r2SCAN gives a Ga atom (bonded to 4 O; 3.28 Å from the defect) at interstitial H (charge +1; as a hydroxyl; nearest metals Zn at 2.5 Å, In at 2.8 Å, In at 2.8 Å, Ga at 3.0 Å and In at 3.1 Å) in melt-quenched amorphous InGaZnO4 (quench rate 270 K/ps) (remark: such values missed their lab check; a learned potential made the glass) a NQCC C_Q for Ga-71 of 18.9 MHz and an asymmetry parameter η of the electric field gradient tensor of 0.86.